Compound  System  Theory  Remark  Result
free-standing (101) slab of tetragonal (P42/nmc) Hf<sub>0.5</sub>Zr<sub>0.5</sub>O<sub>2</sub> with 5 cation layers  indexing cell: 3.6 × 3.6 × 5.2 Å, cation order: alternating Hf/Zr planes, H<sub>2</sub>O coverage: 3 per 45 Å² cell on each face  one-shot HSE06 on r2SCAN+rVV10 orbitals and geometries  the same calculation in r2SCAN+rVV10 missed its lab check; it may have no barrier to the lower form; only metastable  surface energy σ (mean of both faces, relative to the crystal and free H2O at 0 K) -0.01 J/m²
free-standing (010) slab of antipolar orthorhombic (Pbca) ZrO<sub>2</sub> with 5 cation layers  indices in the a, b, c = 10.1, 5.3, 5.1 Å setting, adsorbate-free  LDA on r2SCAN+rVV10 geometries  not checked against measurements; it may have no barrier to the lower form; only metastable  surface energy σ (mean of both faces) 1.80 J/m²; E − E(bulk monoclinic P21/c) 602.7 meV per cation; magnitude of the vacuum-level offset between the two faces 0.00 eV